DFT results

Compound	Symmetry	Method	Vacuum-level shift from one side of a freestanding layer to the other [eV]
Sb2OS2	P4/nmm	r²SCAN+rVV10	0.00
alpha-germanium(II) sulfide	-	r²SCAN+rVV10	0.00
rhombohedral Bi2TeS2	R3m, #160	r²SCAN+rVV10	0.87
orthorhombic tungsten dioxydifluoride	Pmc21, #26	r²SCAN+D4	0.00
monoclinic hafnium triselenide	P21/m, #11	r²SCAN+rVV10	0.00
orthorhombic stannous sulfide	Pnma, #62	vdW-DF-cx	0.00